DFT results

Within PBEsol+D3(BJ), In₂Al₂Te₃S₃ (Cm) is found to have an average electron effective mass of 0.58 m_e.
Within MN12-SX, ordered MgS₀.₅Se₀.₅ (P-4m2) is found to have a calculated minimum direct band gap of 1.728 eV.